DFT results

| Compound | Symmetry | System | Method | Mean nearest-neighbour distance [angstrom] | Average distance from the W site to its 14 nearest neighbors [angstrom] |
|---|---|---|---|---|---|
| Mo3TaW2 | P4mm | using the Ti2TaMo3 cell parameters | DFT-PBEsol | 2.726 | 2.918 |